compound  space group  case  functional  remark  result
non-polar orthorhombic (Pbcn) HfO2 with Sn on 6.25% of the cation sites and uncompensated vacancies on 3.12% of the O sites  -  stress-free, one quasi-random Hf30Sn2O62 cell  r2SCAN+rVV10  -  volume per cation site 36.27 Å³
hydrogen interstitial (H_i) in a-InGaZnO$_4$ quenched at a rate of 270 K/ps  -  168-atom sample no. 8, Fermi level at the conduction band minimum, against ½H2  HSE  a learned potential made the glass; the activation energy is too high, to judge by measurements  lowest formation energy plus long-range migration barrier (charge +1) 0.27 eV
polar orthorhombic (Pca21) ZrO2 with Sc on 12.5% of the cation sites and Nb on 12.5% of the cation sites  -  stress-free, one quasi-random Zr24Sc4Nb4O64 cell  LDA  not checked against measurements  lattice constant a 5.188 Å; lattice constant b 4.981 Å; lattice constant c 5.004 Å
RuH$_2$(PF$_3$)$_3$* on CO-precovered Ru(0001), 5.7 CO nm⁻²  -  1.59 nm² cell  rev-vdW-DF2  -  shortest bond from adsorbate Ru to surface Ru 2.78 Å; shortest bond from adsorbate H to surface Ru 1.92 Å; longest Ru-P bond length within the adsorbate 2.22 Å; longest F-P bond length within the adsorbate 1.58 Å; longest Ru-H bond length within the adsorbate 1.92 Å
OH-terminated α-cristobalite SiO$_2$(101) bearing 4.9 single Si–OH groups per square nanometer  -  C atom (in a molecule with no bond to the surface; bonded to 3 F and C; one of 2 alike) of intact adsorbed hexafluoroacetylacetone (enol), coverage 0.61 per nm²  r2SCAN+rVV10  -  shortest bond length C-F 1.33 Å; longest bond length C-F 1.35 Å; bond length C-C 1.54 Å; height above the adsorbate-free surface's top heavy atom 2.8 Å
the gas-phase ion-pair formation e⁻ + Sn(SH)4 → Sn(SH)3⁺ + SH⁻ + e⁻  -  -  r2SCAN-D4//ωB97X-D3(BJ)  not checked against measurements  thermochemical threshold energy at 0 K 7.81 eV
amorphous TiO2 with 4.1 OH per nm²  -  reaction Ru(EtCp)(NC4H4) → RuC11H13N(H)* (in which the surface's O-H bond parts, with what it took from the surface in brackets; Ru(EtCp)(NC4H4) = (ethylcyclopentadienyl)(pyrrolyl)ruthenium), 1.46 nm² cell  ωB97M-V//r2SCAN+rVV10  not checked against measurements; one patch of a glass that a learned potential made  reaction energy (from the separated reactants to the adsorbed products) -1.78 eV
a single Pt adatom on Ti(0001)  -  -  r2SCAN+rVV10  this method missed its lab check on metal adatoms  adsorption energy from the free atom (negative if bound) -7.199 eV
molecule of O$_2$ occupying an interstice in an amorphous oxide of In and Zn in the atomic ratio 1:2  -  at a site beside a void where it rests at charge 0 as a triplet O2 molecule, with O bonded to no metal, and O bonded to Zn at 2.34 Å, Zn at 2.44 Å  HISS  a learned potential made the glass; not checked against measurements, and a related check on crystals missed; one site in one model; includes a lasting rearrangement of the glass  effective correlation energy U 0.68 eV
reactant complex of the gas-phase protolysis Ir(MeCp)(cod) + HI → Ir(cod)I + MeCpH  -  singlet; MeCpH: 1-methylcyclopentadiene, cod: 1,5-cyclooctadiene  ωB97X-D3(BJ)  -  H-C distance (bond that the reaction forms) 2.72 Å; H-C Mayer bond order (bond that the reaction forms) 0.00
Al(C$_2$H$_5$)$_2$F adsorbed on the Al-terminated Al$_3$Ti(110) surface  -  -  r2SCAN+rVV10//rev-vdW-DF2  the same calculation in rev-vdW-DF2 missed its lab check on binding energies; some starts fell apart, so it may be short-lived  harmonic free energy of adsorption at 10 Pa (200 °C) -0.16 eV; harmonic free energy of adsorption at 10 Pa (300 °C) 0.12 eV; harmonic free energy of adsorption at 10 Pa (400 °C) 0.39 eV
Zr4Al3  P6/mmm  jump of one host Zr atom into a neighboring Zr vacancy, 2.8 Å jump with fractional vector 0, 0, -0.52, from the 2e Zr site to an equivalent one  GGA-PBEsol  not checked against measurements; not relaxed in its magnetic state  energy barrier 0.30 eV
the second transition state in the aqueous cleavage of the Si-O bond of Si-OH at a corner of the cube Si8O12, whose other corners bear H (a cluster model of SiO2) by HF  -  3 further explicit waters, etchant at 1 mol/L, associative path; at this point: Si-O breaks  B3LYP-D4/C-PCM  -  Si-O distance (bond to the leaving group) 2.224 Å; magnitude of the imaginary frequency 118 cm-1
Si-Si bond cleavage in SiHF$_2$-SiH$_3$ (a cluster model of silicon) by HF in aqueous solution  -  3 further explicit waters, etchant at 1 mol/L, associative path  PBE0-D3(BJ)/SMD//B3LYP-D4  this method missed its lab check  Gibbs energy of the reactant complex relative to the separated reactants (25 °C) 26.1 kJ/mol; Gibbs energy of the first transition state relative to the separated reactants (Si-F forms and 2 H transfers, 25 °C) 29.2 kJ/mol; Gibbs energy of the intermediate relative to the separated reactants (adduct, 25 °C) 13.4 kJ/mol; Gibbs energy of the second transition state relative to the separated reactants (Si-Si breaks and H transfer, 25 °C) 78.2 kJ/mol; Gibbs energy of the product complex relative to the separated reactants (25 °C) -80.0 kJ/mol
layered hexagonal phase of Al$_{0.83}$Sc$_{0.17}$N with a gallium cation fraction of 16.7%, constrained to stay flat  -  stress-free, one quasi-random Al32Sc8Ga8N48 cell  LDA  -  lattice constant a 3.346 Å; lattice constant c 4.242 Å
Mo(110), with half a layer of O in threefold hollows (2×1)  -  surface O atom (bonded to 3 Mo, and to Hf of the adsorbate; 0.2 Å above the adsorbate-free surface's top heavy atom; one of 2 alike) beside reacted HfCp2Me2 (split into C11H13Hf (on O) and CH3 (on Mo)), coverage 0.89 per nm²  r2SCAN on r2SCAN+rVV10 geometries  other products may be lower  Bader charge of O (ground state) -1.21 e; Bader charge of O (with the core hole, counting its charge) -0.81 e; range of the initial-state O 1s shifts over the like atoms (highest less lowest) 0.07 eV
hafnium silicate  I4$_1$/amd  Vac$_\text{Hf}$-Vac$_\text{O}$ complex, charge -3, spin 1/2, about Cs symmetry, nucleus: O with 1 Si at 1.63 Å and 2 Hf at 2.12 to 2.29 Å, 3.31 Å from the atom with the most spin, mean of 2 alike  HSE  -  principal ¹⁷O hyperfine value (smallest in size) -1.46 MHz; principal ¹⁷O hyperfine value (middle in size) -1.60 MHz; principal ¹⁷O hyperfine value (largest in size) -5.33 MHz; core-polarization part of the isotropic ¹⁷O hyperfine coupling 0.79 MHz
Mo((CH3)3CN)(N(CH3)2) adsorbed on Si-terminated tetragonal MoSi2(112)  -  -  RPBE//rev-vdW-DF2  the same calculation in rev-vdW-DF2 missed its lab check  formation energy (against Mo(s), CH4(g), NH3(g) and H2(g)) 5.19 eV
amorphous multicomponent oxide with In, Ga and Zn cations in a mole ratio of 2:1:1  -  O atom (bonded to 1 In, 1 Ga and 1 Zn; 3.98 Å from the defect) at an O vacancy (charge +2; the missing O was bonded to 2 In and 2 Zn; nearest metals Zn at 1.8 Å, Zn at 2.1 Å, In at 2.3 Å, In at 2.7 Å and Ga at 3.3 Å)  r²SCAN  such values missed their lab check; a learned potential made the glass; includes a lasting rearrangement of the glass  quadrupole coupling C_Q of ¹⁷O 4.21 MHz; field-gradient asymmetry η 0.68
polar Pca2_1 Hf$_{0.5}$Zr$_{0.5}$O$_2$(111) slab between the (0001) faces of two ruthenium electrodes shorted together  -  6 cation planes thick, ordered alloy, hcp Ru strained to fit the film, abrupt single-domain model, polarization counted from cubic fluorite, with 1/2 O removed for each outermost cation at its top interface, polarized toward the top interface  RPBE on r2SCAN+rVV10 geometries  not checked against measurements  out-of-plane electric field in the film (negative if it opposes the polarization) -1.0 MV/cm
orthorhombic tantalum(V) nitride  -  Na$_\text{i}$  DD-RSH-CAM + a hydrogenic model with r2SCAN's band mass  a lower state may be missing; this method missed its lab check  transition level above valence band (+1/0) 2.30 eV; transition level below conduction band (+1/0) 0.00 eV
alpha-alumina  -  C$_\text{Al}$-O$_\text{i}$ complex, charge 0, spin 1/2, about C1 symmetry, nucleus: O with 1 C at 1.32 Å and 2 Al at 1.93 to 1.98 Å, 3.45 Å from the atom with the most spin  DD-PBE0 on HSE06 geometries  this charge is never the stable one  isotropic ¹⁷O hyperfine coupling a -6.29 MHz; axial ¹⁷O hyperfine coupling b (A∥ = a + 2b) -5.84 MHz; net spin on the atom (in its Voronoi cell) 0.028 electrons
4H-silicon carbide  -  Sc$_\text{C}$, 4H polytype, hexagonal (h) C site, charge +1, Sc relaxed off the site, like an interstitial beside a vacancy, no free-carrier scattering, 1e20 defects/cm³  HSE06 (partly with r2SCAN force constants) + T-matrix and Boltzmann transport  the same calculation in r2SCAN missed its lab check on dopants that give free carriers; the defect's scattering is probably a little low; from a small supercell, whose images affect the defect strongly  mean phonon-defect scattering rate (2 THz) 0.44 ns⁻¹; mean phonon-defect scattering rate (3 THz) 2.7 ns⁻¹; mean phonon-defect scattering rate (4 THz) 11 ns⁻¹; mean phonon-defect scattering rate (6 THz) 180 ns⁻¹; mean phonon-defect scattering rate (8 THz) 250 ns⁻¹; mean phonon-defect scattering rate (12 THz) 220 ns⁻¹
an isolated pair of neutral Rb and Bi atoms  -  lowest electronic state found, relative to the separate atoms  scalar-relativistic LDA  not checked against measurements; lacks spin-orbit coupling, which matters here  interaction energy (1.1 Å apart) 187.9 eV; interaction energy (1.2 Å apart) 126.9 eV; interaction energy (1.3 Å apart) 86.92 eV; interaction energy (1.4 Å apart) 60.00 eV; interaction energy (1.5 Å apart) 41.51 eV; interaction energy (1.6 Å apart) 28.70 eV